First-principles data

SOGGA11 run on In₄AlPAs₄ in Imm2, no. 44, ε_[100] = +3%, uniaxial finished: strain energy per atom = 4.233 meV per atom, uniaxial stress (tension positive) = 1.696 GPa
r²SCAN+D3(BJ) run on MoSSe in Cm, +0.75% biaxial strain in the (100) plane finished: unit-cell edge length a = 12.76 Å, lattice parameter b = 3.261 Å, c lattice constant = 5.635 Å, density = 5.910 g/cm³, nearest-neighbor distance averaged over all atoms = 2.444 Å, shortest Se nearest-neighbour distance = 2.531 Å
r2SCAN meta-GGA run on Y₂HfZrN₂O₄ in C2, no. 5 finished: direction-averaged hole mass m_h (harmonic mean) = 1.060 m_e
HSE06 hybrid DFT run on K₂TlVSe₄ in I4̄2m, no. 121, ε_[001] = +2%, uniaxial finished: unit-cell edge length a = 7.992 Å, c lattice constant = 7.953 Å, density = 4.246 g/cm³, nearest-neighbor distance averaged over all atoms = 2.644 Å, shortest K nearest-neighbour distance = 3.303 Å, longest center-to-vertex distance in the K coordination polyhedron = 3.303 Å
vdW-DF-C09 run on Ti2MoRu in Fm-3m finished: K_0 = 219 GPa
DFT (PBEsol) run on Hf2IrAg in P4/mmm (remark: without LO-TO splitting) finished: highest optical phonon frequency at Γ = 177 cm^-1
AM05 run on Ca₃NbSn₂O₉ in P3̄m1, no. 164 finished: cell volume per atom = 13.8 Å³/atom
AM05 run on RhCo5 in P4/mmm finished: DOS within ~0.2 eV of E_F = 1.322 states/eV per atom, spin polarization P close to the Fermi level = -53.89 %, maximum atom-resolved spin moment = 1.715 μB
DFT (PBEsol) run on PdCu₆Zn in P4/mmm, no. 123 finished: DOS within ~0.2 eV of E_F = 0.304 states/eV per atom, polycrystalline shear modulus in the Voigt-Reuss-Hill approximation = 58.40 GPa, polycrystalline Young's modulus (Hill) = 156.8 GPa, stiffness matrix element C11 = 264.1 GPa, stiffness matrix element C12 = 88.66 GPa, stiffness matrix element C13 = 144.7 GPa
HSE06 hybrid DFT run on IrCu₇ in P4/mmm, no. 123 finished: ΔH_f = 0.07 eV per atom
PET-OMat-S+D3(BJ) (machine-learned potential) run on HfTi₂S₆ in R3̄, no. 148, cell parameters taken from HfZr₂S₆ finished: frequency of the lowest Γ-point optical mode (negative values denote imaginary frequencies) = 33.02 cm^-1
PET-OMat-S+D3(BJ) (machine-learned potential) run on skippenite (Bi₂Se₂Te), +1.5% (0001) biaxial strain finished: frequency of the lowest Γ-point optical mode (negative values denote imaginary frequencies) = 42.93 cm^-1